| formula | symmetry | method | result |
|---|---|---|---|
| Zr3Ag2Zn4 | P-3m1 | r2SCAN | number of electrons in occupied 4d states per Zr atom 3.6; centroid of the occupied Zr 4d PDOS (EF = 0) -2.03 eV; number of electrons in occupied 4d states per Ag atom 9.8; centroid of the occupied Ag 4d PDOS (EF = 0) -5.49 eV; number of electrons in occupied 3d states per Zn atom 9.9; centroid of the occupied Zn 3d PDOS (EF = 0) -7.73 eV |
| C9H9N3O2 | P-1 | r2SCAN+rVV10 | second-order elastic constant C44 3.1 GPa; second-order elastic constant C55 11.0 GPa; second-order elastic constant C66 2.5 GPa; second-order elastic constant C14 -0.6 GPa; second-order elastic constant C15 -1.0 GPa; second-order elastic constant C16 -1.2 GPa |